{"compound": "bare Ru(0001)", "system": "band of the bend of CH bonded to two C and Ru (mixed with the C-C stretch of CH bonded to two C and Ru; the highest in wavenumber of 7 such; one mode per cell) at the reacting site after the step aniline → NHPh* + H* (aniline dissociates at a bond to H), 1.0 nm² cell", "method": "r2SCAN+rVV10", "remark": "not checked against measurements; the product may have lower forms", "infrared intensity per cell for polarization perpendicular to the surface [km/mol]": 0.6}
{"compound": "flake-C13 adsorbed on Rh(111)", "system": "flake-C13: three fused rings of six bare carbon atoms, around one that they share", "method": "RPBE//rev-vdW-DF2", "remark": "the same calculation in rev-vdW-DF2 missed its lab check", "energy of formation from CH4(g) and H2(g) [eV]": 25.10}
{"compound": "otherwise H-terminated Si(001)-(2×1) with rebonded SB steps", "system": "reaction Ge2H6(g) → GeH3* + GeH3* (dissociative adsorption) at the two atoms of the upper terrace's last dimer (bare Si and bare Si), 4.73 nm² cell", "method": "RPBE//r2SCAN+rVV10", "remark": "not checked against measurements; other bonds change too; the product isn't quite the equation's", "E_rxn (product vs. separated reactants) [eV]": -0.61}
{"compound": "O vacancy in amorphous In–Ga–Zn–O with a cation ratio In:Ga:Zn of 3:2:1", "system": "174-atom sample no. 3", "method": "r2SCAN + transition-state theory", "remark": "a learned potential made the glass; not checked against measurements; corrected for the glass's own relaxation", "activation energy of diffusion for the defect in the +2 charge state, 100–400 °C [eV]": 0.99, "log10 of the diffusion pre-exponential factor D0 in cm²/s, charge state +2, 100 to 400 °C": -2.5}
{"compound": "amorphous In-Ga-Zn oxide (In:Ga:Zn = 2:3:1)", "system": "In atom (neighbours O at 2.08, 2.16, 2.21, 2.21, 2.22 and 2.22 Å; nearest metal In at 3.28 Å; 2.65 Å from the defect) at interstitial H (charge +1; as a hydroxyl; nearest metals Ga at 2.4 Å, In at 2.6 Å, In at 2.9 Å, Zn at 3.0 Å and Ga at 3.1 Å)", "method": "LAK on r2SCAN geometries", "remark": "such values missed their lab check, which had only other elements; a learned potential made the glass; includes a lasting rearrangement of the glass", "C_Q (e²qQ/h) of ¹¹⁵In [MHz]": -107, "electric-field-gradient (EFG) asymmetry η": 0.56}
{"compound": "monoclinic (P21/c) Hf0.5Zr0.5O2 where Al and Ce occupy 6.25% and 3.12% of the cation sites and compensating vacancies occupy 1.56% of the O sites", "system": "stress-free, one quasi-random Zr15Hf14Al2CeO63 cell", "method": "DFT-PBEsol", "remark": "not checked against measurements", "energy referenced to the polar Pca21 structure [meV per formula unit]": -46.3}
{"compound": "interface between fcc Rh(111) and C49-type ZrSi2(001)", "system": "listed from the bottom up, matched at 17:4 surface cells, strained by up to 2.2%, each crystal's close-packed rows turned from the last one's by 11°", "method": "DFT (r2SCAN)", "remark": "an idealized interface", "net Bader charge per unit area of the lower Rh [e/nm²]": -6.3, "net Bader charge per unit area on the top ZrSi2 [e/nm²]": 6.3}
{"compound": "amorphous Al2O3 surface with an OH density of 7.2 nm⁻²", "system": "reaction Mo(CO)6 → Mo(CO)5* + CO at a full inhibitor layer of aniline (bound by aniline + OH* → C6H6N* + H2O; 4.5 per nm²), less one molecule per cell,, 1.11 nm² cell, gas at 10 Pa", "method": "transition-state theory on rev-vdW-DF2//r2SCAN+rVV10", "remark": "not checked against measurements; no saddle was found; one patch of a glass that a learned potential made; the products lie above the transition state; the slab has a lower form; with estimated vibrations", "log10(net TOF / s⁻¹) at 150 °C, without competing reactions": -27.0, "log10(net TOF / s⁻¹) at 250 °C, without competing reactions": -21.8, "log10(net TOF / s⁻¹) at 350 °C, without competing reactions": -18.3}
{"compound": "tetragonal polymorph of ZrO2 (P42/nmc) with 6.25% of its cation sites taken by Ga and 6.25% by Ta", "system": "stress-free, one quasi-random Zr28Ga2Ta2O64 cell", "method": "r2SCAN+rVV10", "remark": "this method missed its lab check", "energy referenced to the polar Pca21 structure [meV per formula unit]": 1.0}
{"compound": "Ti2N", "space_group": "P4_2/mnm, No. 136", "system": "V_Ti^0, rich limits set by the pure elements or spontaneous vacancies, ignoring other compounds", "method": "PBEsol on r2SCAN geometries", "remark": "not checked against measurements", "E_f (Ti-rich) [eV]": 4.10, "E_f (N-rich) [eV]": 1.89}
{"compound": "non-crystalline In-Zn oxide of metal composition In:Zn = 5:1", "system": "In atom (bonded to 6 O; 1.99 Å from the defect) at an O vacancy (charge +2; the missing O was bonded to 3 In; nearest metals In at 2.0 Å, In at 2.3 Å, In at 2.7 Å, In at 3.2 Å and In at 3.3 Å)", "method": "HSE06 on r2SCAN geometries", "remark": "such values missed their lab check, which had only other elements; a learned potential made the glass", "C_Q (e²qQ/h) of ¹¹⁵In [MHz]": -209}
{"compound": "organosilicate glass (SiCOH) with two methyl groups to three Si (modelled as Si27C18O45H54)", "system": "reaction Si-O + NH3 → Si-NH2 + H-O of one molecule with one Si-O bond, at one 1.64 Å bond picked for a low transition state, with the attacked Si bonded to 3 O and 1 C, and the leaving O to 2 Si at an angle of 130° to the bond, at the transition state", "method": "r2SCAN+rVV10", "remark": "the glass is a bond-switching model", "Bader charge on Si at the site of attack [e]": 3.13, "leaving O Bader charge [e]": -1.55, "AIM charge on the nitrogen atom from the reactant molecule [e]": -1.47, "Bader charge of the transferred hydrogen [e]": 0.56}
{"compound": "non-crystalline In-Ga oxide of metal composition In:Ga = 1:1", "system": "O atom (bonded to 3 In and 1 Ga; 3.95 Å from the defect) at interstitial H (charge -1; as H on metal; nearest metals Ga at 1.7 Å, In at 2.0 Å, Ga at 3.3 Å, In at 3.3 Å and In at 3.4 Å)", "method": "LAK on r2SCAN geometries", "remark": "such values missed their lab check; a learned potential made the glass; usually not the lowest form at this charge", "C_Q (e²qQ/h) of ¹⁷O [MHz]": -2.99}
{"compound": "polar o-HfO2 with 12.5% of the cations replaced by Ti", "system": "(111) film at 0% biaxial strain, one quasi-random Hf28Ti4O64 cell", "method": "r2SCAN+rVV10", "remark": "not checked against measurements", "mean strain-clamped static permittivity, electronic plus ionic": 25.2, "ε⊥ (static, normal to the film plane, fixed strain)": 24.9, "average high-frequency dielectric constant ε∞": 5.01, "clamped static relative permittivity along a (long axis)": 21.9, "clamped static relative permittivity along b": 27.4, "polar-axis (c) static dielectric constant, strain-clamped": 26.4}
{"compound": "BF3 adsorbed on bare Ta(110)", "system": "coverage 0.81 per nm², intact", "method": "r2SCAN+rVV10", "shortest bond length between an B atom of the adsorbate and an Ta atom of the surface [angstrom]": 2.46, "shortest bond length between an F atom of the adsorbate and an Ta atom of the surface [angstrom]": 2.28, "maximum change in B–F bond length upon adsorption [angstrom]": 0.112}
{"compound": "unpassivated (010)-oriented NiSi (Pnma axes, with b the smallest lattice constant)", "system": "reaction [C4H9S]* + HfCl4 → Cl* + [C4H9S]HfCl3* at a full inhibitor layer of butanethiol (bound by BuSH → C4H9S* + H*; 4.4 per nm²), 1.13 nm² cell, gas at 10 Pa", "method": "transition-state theory on rev-vdW-DF2//r2SCAN+rVV10", "remark": "not checked against measurements; the slab has a lower form; with estimated vibrations", "Arrhenius Ea of the reaction from the adsorbed state at 250 °C [eV]": 0.73, "log10 of the first-order rate constant for reaction of the adsorbed species, in s⁻¹, at 250 °C": 4.6, "log10 of the site-normalized forward reaction rate in s⁻¹ at 250 °C, treating the reaction as irreversible": -3.6}
{"compound": "gas-phase dissociative electron attachment e⁻ + SiMe4 → SiMe3⁻ + CH3", "method": "ωB97M-V//ωB97X-D3(BJ)", "remark": "not checked against measurements", "0 K thermochemical threshold energy [eV]": 3.10}
{"compound": "a-Si3N4 slab terminated by NH2 (4.3 nm⁻²) and NH (4.3 nm⁻²)", "system": "reaction Mo(cht)(CO)3 → Mo(cht)(CO)2* + CO (Mo(cht)(CO)3 = tricarbonyl(cycloheptatriene)molybdenum) at a full inhibitor layer of butanal (bound by butanal → C4H8O*; 0.9 per nm²), 1.16 nm² cell, gas at 10 Pa", "method": "transition-state theory on ωB97M-V//r2SCAN+rVV10", "remark": "not checked against measurements; its edge-sharing tetrahedra may be unusually reactive; one patch of a glass that a learned potential made; the slab has a lower form; with estimated vibrations", "Arrhenius activation energy of the gaseous product's desorption step, 250 °C [eV]": 0.16, "log10(k_des/s⁻¹) of the gaseous product at 250 °C": 12.1}
{"compound": "a-InGaZnO4 (cooled at 3 K/ps) with interstitial O", "system": "at a site where it rests at charge 0 as a peroxide ion, with O bonded to Ga at 2.04 Å, Zn at 2.13 Å, In at 2.27 Å, and O bonded to In at 2.16 Å, In at 2.20 Å", "method": "HISS", "remark": "a learned potential made the glass; not checked against measurements, and a related check on crystals missed; a single hole may be bound too weakly; one site in one model; includes a lasting rearrangement of the glass", "effective two-electron correlation energy (U_eff) [eV]": -1.68}
{"compound": "the gas-phase dissociation SnCl(NMe2)2⁻ → Sn(NMe2)2 + Cl⁻", "method": "ωB97M-V//ωB97X-D3(BJ)", "remark": "not checked against measurements", "D(0 K) [eV]": 1.46}
{"compound": "asymmetric (5 1 2)/(1 -1 -10) interface between Os2Al3-type Ru2Al3 grains misoriented by 80°", "method": "PBEsol + Landauer transport", "remark": "the same calculation in r2SCAN missed its lab check on pure metals' clean boundaries; a form of nearly equal energy has another resistance", "specific resistance [fΩ m²]": 3.34, "mean electron reflection probability for incidence from the (5 1 2) grain [%]": 64.0, "mean electron reflection probability for incidence from the (1 -1 -10) grain [%]": 55.0, "area-normalised Landauer conductance, G/A [×10¹⁵ S/m²]": 0.1782}
{"compound": "single Co atom on free-standing ML h-BN with an N-rich 5-7 tilt grain boundary (N-N bonds, misorientation 21.8°)", "method": "rev-vdW-DF2 on r2SCAN+rVV10 geometries", "remark": "the same calculation in r2SCAN+rVV10 missed its lab check; the highest hop lies on one face, not in the crossing", "transition-state energy for penetration relative to the free atom [eV]": 0.38, "energy at the through-sheet saddle point with respect to an adatom on the defect-free sheet [eV]": 0.94}
{"compound": "Sb substituting for Si at the coincidence interface of C54 TiSi2(001) with Ru(0001)", "system": "one solute atom per 0.79 nm², matched at 1:3 surface cells, rotated by 29.9°, Ru strained by 2% and 1.4%, with a the shortest axis and c the longest", "method": "DFT-PBEsol", "remark": "the same calculation in r2SCAN missed its lab check; an idealized interface, with no sites tried inside the Ru; the conductor would break within itself first", "Rice-Wang strengthening energy per solute atom (positive = strengthening, negative = embrittling), solute remaining on the TiSi2 surface [eV]": -1.31}
{"compound": "Ni5Al3", "space_group": "Cmmm", "system": "Ni on Al's site, site of multiplicity 4 and symmetry m2m, with the a axis shorter than b", "method": "DFT (r2SCAN)", "point-defect relaxation volume from a 128-site supercell calculation [Å^3]": -2.9, "Bader charge on the Ni antisite [e]": -0.22}